formula	space group	case	theory	remark	result
cubic Ni3 Si1	#221	+3.6% shear, axes [110] and [001]	PET-OMAD-S (machine-learned potential)	-	E_strained − E_unstrained 5.538 meV/atom; shear component of the stress tensor 4.676 GPa
monoclinic Cu1 O8 V3	#12	+1% biaxial (010) strain at constant perpendicular cell length	SevenNet-l3i5 (machine-learned potential)	-	E_strained − E_unstrained 0.704 meV/atom; ⟨σ∥⟩ (tension positive) 0.842 GPa
monoclinic ordered Mg0.5Zn0.25Hg0.25Se	#8	+1% uniaxial deformation along [100]	MACE-MPA-0 (machine-learned potential)	-	E_strained − E_unstrained 0.525 meV/atom; uniaxial stress (tension positive) 0.620 GPa
monoclinic Ca6 Li1 N3 Na2 Se3	#12	+3% (100) biaxial strain	PET-MAD-S 1.6+D3(BJ) (machine-learned potential)	-	E_strained − E_unstrained 14.15 meV/atom; ⟨σ∥⟩ (tension positive) 3.704 GPa
trigonal N4 Ta2 V1 W1	#156	-3.6% biaxial (0001) strain at constant perpendicular cell length	PET-OMat-S (machine-learned potential)	-	E_strained − E_unstrained 73.12 meV/atom; ⟨σ∥⟩ (tension positive) -34.26 GPa
trigonal Cs2 F6 Li1 Rh1	#164	+1% uniaxial deformation along [11-20]	PBEsol	-	E_strained − E_unstrained 0.177 meV/atom; uniaxial stress (tension positive) 0.344 GPa
monoclinic ordered GaTe0.5Se0.25S0.25	#6	[010] axis strained by +2%, remaining dimensions unchanged	r2SCAN+D3(BJ)	-	E_strained − E_unstrained 2.816 meV/atom; uniaxial stress (tension positive) 1.733 GPa
WCl6	R-3	+4.5% shear strain between [1-100] and [11-20]	r2SCAN+D3(BJ)	-	E_strained − E_unstrained 1.226 meV/atom; shear component of the stress tensor 0.341 GPa
rhombohedral Cd4 Se4 Sn1 Te1	#160	+0.8% (0001) biaxial strain	PET-MAD-S 1.6 (machine-learned potential)	-	E_strained − E_unstrained 0.940 meV/atom; ⟨σ∥⟩ (tension positive) 0.758 GPa
Bi2O2Se	I4/mmm	+1.5% shear strain between [001] and [100]	PET-OMAD-S+D3(BJ) (machine-learned potential)	-	E_strained − E_unstrained 0.300 meV/atom; shear component of the stress tensor 0.372 GPa
Ba4Ta2O9	P63/m	+1.2% uniaxial strain along [1-100]	PET-MAD-S 1.6 (machine-learned potential)	-	E_strained − E_unstrained 0.771 meV/atom; uniaxial stress (tension positive) 1.137 GPa
NaCl-type SnSe	-	+1.5% (111) biaxial strain	WC	-	E_strained − E_unstrained 2.574 meV/atom; ⟨σ∥⟩ (tension positive) 1.130 GPa
tetragonal ordered Fe2CoSi0.5Ge0.5	#115	+2.25% shear, axes [001] and [100]	PET-OMat-S (machine-learned potential)	-	E_strained − E_unstrained 2.350 meV/atom; shear component of the stress tensor 2.944 GPa
Ti2Cu3	I4/mmm	+1% biaxial strain in the (001) plane, other dimensions held	EAM (force field)	-	E_strained − E_unstrained 2.041 meV/atom; ⟨σ∥⟩ (tension positive) 2.251 GPa
tetragonal Be1 Hg4 Se5	#82	-0.8% (100) biaxial strain	r2SCAN	-	E_strained − E_unstrained 0.671 meV/atom; ⟨σ∥⟩ (tension positive) -0.495 GPa
LaFeO3	Imma	-1.6% biaxial strain in the (001) plane	SevenNet-l3i5 (machine-learned potential)	-	E_strained − E_unstrained 5.005 meV/atom; ⟨σ∥⟩ (tension positive) -3.989 GPa
cubic ScF3	-	-2% uniaxial deformation along [110]	PBEsol	-	E_strained − E_unstrained 1.451 meV/atom; uniaxial stress (tension positive) -1.266 GPa
hexagonal Ba2 I6 Sr1	#189	-1.6% uniaxial deformation along [11-20]	PET-OMat-S (machine-learned potential)	-	E_strained − E_unstrained 0.684 meV/atom; uniaxial stress (tension positive) -0.342 GPa
YRuIr	Imma	-2.4% biaxial strain in the (001) plane	r2SCAN	-	E_strained − E_unstrained 14.19 meV/atom; ⟨σ∥⟩ (tension positive) -5.384 GPa
tetragonal Co2 Fe3 Mn3 Ni2	#99	-0.75% (001) biaxial strain	SevenNet-l3i5 (machine-learned potential)	-	E_strained − E_unstrained 0.618 meV/atom; ⟨σ∥⟩ (tension positive) -1.225 GPa
triclinic ordered MgAs0.5P3.5	#1	[001] axis strained by -3%, remaining dimensions unchanged	r2SCAN	-	E_strained − E_unstrained 8.323 meV/atom; uniaxial stress (tension positive) -4.458 GPa
trigonal C1 Ge5 Si10	#156	+2% biaxial (0001) strain at constant perpendicular cell length	r2SCAN	doubtful	E_strained − E_unstrained 11.10 meV/atom
Cu2SnTe3	Imm2	+0.5% biaxial strain in the (010) plane	HISS	-	E_strained − E_unstrained 0.476 meV/atom; ⟨σ∥⟩ (tension positive) 0.519 GPa
coesite (SiO2)	-	+1.6% (010) biaxial strain	non-SCC DFTB (tight binding)	-	E_strained − E_unstrained 4.292 meV/atom; ⟨σ∥⟩ (tension positive) 3.879 GPa